At the r²SCAN+rVV10 level, the reaction Cl* + H* → HCl(g) (recombinative desorption) at the two atoms of one dimer (Ge-Cl and Ge-H) on otherwise unpassivated Si(001)-(2×1) (2.36 nm² cell) (remark: not checked against measurements) shows a reaction energy to the separated products of 1.98 eV, a ΔE$_{r}$ to the adsorbed product state, prior to desorption of 1.62 eV and a desorption energy E$_{des}$ (gaseous product) of 0.36 eV. At the r²SCAN+rVV10 level, Si/Ti co-doped tetragonal ZrO$_{2}$ (P42/nmc) with 6.25% Si and 6.25% Ti on the cation sites (stress-free, one quasi-random Zr28Si2Ti2O64 cell) (remark: not checked against measurements; the tetragonal cell is distorted, and is tetragonal only on average) shows a smallest of the three pseudocubic lattice parameters of 5.034 Å, an intermediate axis length of the pseudocubic unit cell of 5.049 Å and a longest pseudocubic lattice constant of 5.236 Å. According to PBEsol ΔSCF on r²SCAN+rVV10 geometries, a C atom (in C2H6HfO2; bonded to 3 H and O; 3.2 Å above the adsorbate-free surface's top heavy atom) of the adsorbed product of the step O-H* + O-Hf(OMe)3* → (O)2Hf(OMe)2* + MeOH (earlier: Hf(OMe)4 monomer binds at O-H and loses OMe as MeOH) on amorphous SiO$_{2}$ with 4.1 OH groups/nm² (coverage 0.69 per nm²) (remark: its lab check passed, but had no case like this; one small patch, and a learned potential made the glass; the surface is metastable, as it has a lower form; the product may have lower forms) has a binding energy E$_{b}$ of the carbon 1s level with respect to the vacuum level of the surface without adsorbates (calibrated to one measured line) of 292.26 eV. According to r²SCAN, an O atom (bonded to 3 In and 1 Ga; to 2 In and 1 Ga without the defect; 3.19 Å from the defect) at an O vacancy holding one H (charge +1; as H on metal; the missing O was bonded to 1 In, 1 Ga and 1 Zn; nearest metals Zn at 1.8 Å, In at 2.0 Å, Ga at 2.8 Å, Zn at 3.0 Å and Zn at 3.3 Å) in low-density amorphous InGaZnO$_{4}$ (5.24 g/cm³) (remark: such values missed their lab check; a learned potential made the glass; the structure isn't a minimum in HSE06) has a ¹⁷O NMR quadrupolar coupling parameter C_Q of 2.58 MHz and a η$_{Q}$ of 0.30. At the rev-vdW-DF2//r²SCAN+rVV10 level, the reaction P (second layer) + Ge (top layer) → P (top layer) + Ge (second layer) (direct exchange between the top two layers; the two bonded atoms swap places directly, with no adatom or vacancy to help) on clean Si(001)-(2×1) surface with Ge as the topmost atomic layer (2.36 nm² cell) (remark: not checked against measurements) shows an activation energy E$_{a}$ of 1.67 eV and an activation energy for the back reaction of 1.68 eV. According to r²SCAN, V_O–2H complex near the interface of a-HfO$_{2}$ on a-InGaZn$_{4}$O$_{7}$ (1.8 Å into the amorphous HfO2 from interface 1) (remark: one site in one model; one charge is only metastable; the passivant doesn't stay bonded at the defect; the same calculation in HSE06 missed its lab check) has a (+4/+2) charge transition level above the VBM of amorphous InGaZn$_{4}$O$_{7}$ of 2.13 eV. At the r²SCAN+rVV10 level, ZrO$_{2}$:Ba (6.25 cat%) in the monoclinic P21/c phase with compensating V_O on 3.12% of sites (clamped to the polar phase's (111) plane at 0% biaxial strain, in its own lowest orientation, one quasi-random Zr30Ba2O62 cell) (remark: the monoclinic phase is strongly distorted) shows a mass density of 6.160 g/cc and an effective polar vibrational mode frequency of 323 1/cm. At the RPBE//rev-vdW-DF2 level, the reaction CH3NH* → CH3* + NH* on Al/Ni-terminated NiAl(110) shows an energy barrier for the surface reaction from the adsorbed initial state of 1.75 eV. At the GGA-PBEsol level, Al/Ta co-doped tetragonal Hf$_{0.5}$Zr$_{0.5}$O$_{2}$ (P42/nmc) with 6.25% Al and 6.25% Ta on the cation sites (clamped to the polar phase's (001) plane at +2% biaxial strain, in its own lowest orientation, one quasi-random Hf14Zr14Al2Ta2O64 cell) (remark: the same calculation in r2SCAN+rVV10 missed its lab check; the tetragonal cell is distorted, and is tetragonal only on average) shows a mean static dielectric constant at fixed strain of 25.9, an out-of-plane static dielectric constant (constant strain, c axis in plane) of 30.2, a smallest principal value of ε$_{r}$^S (static) of 18.1, an intermediate principal static dielectric constant (strain-clamped) of 26.9 and an ε$_{max}$^S (static, largest principal value) of 32.8. At the RPBE level, a 5-atom Cu cluster on TiN(111), with a full layer of O in the places of the next N, and H on one O in three (lowest form found, unreacted with the surface) (remark: the same calculation in r2SCAN+rVV10 missed its lab check; an idealized termination) shows an energy per metal atom referenced to the bulk phase of the metal of 1.25 eV, an average binding energy per atom of the supported cluster, free-atom reference (positive = bound) of 1.79 eV and a fragmentation energy into adsorbed clusters of 3 and 2 atoms of 1.35 eV. According to HSE, oxygen-site phosphorus in cuprite dicopper oxide (remark: a further charge may be stable; not checked against measurements) has a most positive stable charge state of 0.00 e and a lowest charge state that is stable of -1 e. At the rev-vdW-DF2//r²SCAN+rVV10 level, the reaction (O)2Hf(C5H5)(NMe2)* + H2O → (O)2Hf(C5H5)(OH)* + HNMe2 (co-reactant's ligand exchange; following O-H* + HfCp(NMe2)3 → O-Hf(C5H5)(NMe2)2* + HNMe2 and then O-H* + O-Hf(C5H5)(NMe2)2* → (O)2Hf(C5H5)(NMe2)* + HNMe2; the grafted Hf is bonded to three O of the surface) on hydroxylated monoclinic HfO2(-111), with 2.3 terminal OH and 2.3 bridging OH per nm² (1.31 nm² cell) (remark: not checked against measurements) shows a ΔE$_{ads}$ before reaction (negative if bound) of -1.13 eV, a reaction energy from separated reactants to separated products of -0.61 eV, a reaction energy for the lowest-energy site found, between separated reactants and separated products of -0.70 eV, an energy change from separated reactants to products still adsorbed on the surface of -1.69 eV and a desorption energy E$_{des}$ (gaseous product) of 1.07 eV. At the rev-vdW-DF2 level, the reaction CH2CHCHO* → CHCHCHO* + H* on Cu(111) (remark: this method missed its lab check) shows an energy barrier for the surface reaction from the adsorbed initial state of 1.28 eV and an E$_{TS}$ − E(gas-phase reactant) of 0.46 eV. According to ωB97M-V/SMD//B3LYP-D4, the aqueous reaction in which H$_{2}$O$_{2}$ oxidizes the germanium cluster model GeH(GeH$_{3}$)$_{2}$-H at its Ge–H bond (3 further explicit waters, etchant at 1 mol/L, one-step oxidation) (remark: this method missed its lab check; B3LYP-D4 and ωB97M-V disagree, so the saddle may be misplaced; probably too high, as this functional overestimates saddles with a long O-O bond; ωB97M-V's barriers for Ge and SiGe are far above those from measured etch rates) has a gas-phase electronic component of the free-energy barrier at 25 °C of 83.9 kJ/mol, a solvation contribution to the Gibbs free energy of activation (implicit solvent, 25 °C) of 32.6 kJ/mol, a zero-point correction to the Gibbs free energy barrier at 25 °C of -6.6 kJ/mol, a thermal enthalpy component of the free energy barrier at 25 °C of 1.6 kJ/mol and an entropy term (-TΔS) of the free energy barrier at 25 °C of 48.1 kJ/mol. According to r²SCAN, (001) cleavage of WSi$_{2}$ (tungsten silicide) in I4/mmm (C11b structure, cut between atomic planes 1.32 Å apart, with Si outermost on both sides) (remark: not checked against measurements) has a relaxed work of separation W$_{sep}$ in the 1×1 surface cell (both surfaces combined) of 5.36 J/m², a sum of the unrelaxed surface energies of the two cleavage faces (γ$_{1}$ + γ$_{2}$) of 5.44 J/m², a critical cleavage stress σ$_{c}$ for rigid separation of 37.8 GPa, an opening δ at σ$_{max}$ of 0.6 Å and a rigid separation energy per cut bond of 0.58 eV. At the r²SCAN+rVV10 level, the reaction Si-C + H2 → Si-H + H-C of one molecule with one Si-C bond in amorphous hydrogenated silicon carbide (a-SiC:H) containing 42 at.% hydrogen (Si$_{40}$C$_{44}$H$_{60}$ model) (at one 1.88 Å bond picked as typical, with the attacked Si bonded to 4 C, and the leaving C to 2 H and 2 Si at angles of 107°, 108° and 111° to the bond, in the product) (remark: the glass is a bond-switching model) shows a Bader charge on the attacked Si atom of 2.70 e, a Bader charge of the leaving carbon of -0.70 e, a Bader charge on the attacking H atom of the molecule of -0.67 e and a Bader charge q(H) of the transferred atom of -0.01 e.